First-principles data

Calculations on a free-standing (011) slab of monoclinic (P21/c) HfO2 with 8 cation layers (adsorbate density 3 HCl/37 Å² on each face) with r2SCAN+rVV10 (remark: not checked against measurements) yield a deviation of the cation interplanar spacing d_1,2 from its bulk value (planes indexed from the surface, averaged over the two film surfaces) of 0.6 %, a deviation of the cation interplanar spacing d_2,3 from its bulk value (planes indexed from the surface, averaged over the two film surfaces) of -0.7 %, a deviation of the cation interplanar spacing d_3,4 from its bulk value (planes indexed from the surface, averaged over the two film surfaces) of 1.6 % and a deviation of the cation interplanar spacing d_4,5 from its bulk value (planes indexed from the surface, averaged over the two film surfaces) of -0.1 %. With r2SCAN+rVV10, we obtain for a free-standing (100) slab of monoclinic (P21/c) ZrO2 with 6 cation layers (with 1 × (2 N in place of 3 O) per side per cell, in-plane cell area 28 Å²) (remark: not checked against measurements) a deviation of the cation interplanar spacing d_1,2 from its bulk value (planes indexed from the surface, averaged over the two film surfaces) of -8.3 %, a deviation of the cation interplanar spacing d_2,3 from its bulk value (planes indexed from the surface, averaged over the two film surfaces) of 0.2 % and a deviation of the cation interplanar spacing d_3,4 from its bulk value (planes indexed from the surface, averaged over the two film surfaces) of -0.3 %. Calculations on a free-standing (111) slab of monoclinic (P21/c) Hf0.5Zr0.5O2 with 5 cation layers (Hf planes alternating with Zr planes, HCl coverage: 1 per 49 Å² cell on each face) with r2SCAN+rVV10 (remark: not checked against measurements; sensitive to the arrangement of H) yield an expansion (+) or contraction (−) of the 1–2 cation layer spacing relative to bulk (numbering starts at the face with the higher vacuum level) of 0.4 %, an expansion (+) or contraction (−) of the 2–3 cation layer spacing relative to bulk (numbering starts at the face with the higher vacuum level) of 0.3 %, an expansion (+) or contraction (−) of the 3–4 cation layer spacing relative to bulk (numbering starts at the face with the higher vacuum level) of 0.4 % and an expansion (+) or contraction (−) of the 4–5 cation layer spacing relative to bulk (numbering starts at the face with the higher vacuum level) of 0.2 %.